DFT results

Q: What does r²SCAN give for Ti$_{2}$Zr (Cmcm)?
A: The zirconium 4d density of states at the Fermi energy per eV per zirconium atom is 0.79 and the titanium 3d density of states at the Fermi energy per eV per titanium atom is 1.14.

Task: estimate the r²SCAN result for Ga$_{3}$CuSc$_{3}$ (C2/m).
Answer: scandium 3d density of states at the Fermi energy per eV per scandium atom 1.03, copper 3d density of states at the Fermi energy per eV per copper atom 0.13, gallium 4s density of states at the Fermi energy per eV per gallium atom 0.018 and gallium 4p density of states at the Fermi energy per eV per gallium atom 0.30